Calculated properties

| Compound | System | Functional | Remark | Quadrupole coupling C_Q of ⁷¹Ga [MHz] | Field-gradient asymmetry η |
|---|---|---|---|---|---|
| a-InGaZnO4 cooled at a rate of 270 × 10¹² K/s | Ga atom (with a share of the trapped electrons; neighbours O at 1.85, 1.98, 2.02 and 2.20 Å; nearest metal In at 2.74 Å; 1.72 Å from the defect) at an O vacancy (charge 0; the missing O was bonded to 1 In, 2 Ga and 1 Zn; nearest metals In at 1.2 Å, Ga at 1.7 Å, Ga at 2.3 Å, Zn at 2.6 Å and In at 3.6 Å) | r²SCAN | such values missed their lab check; a learned potential made the glass | -20.2 | 0.20 |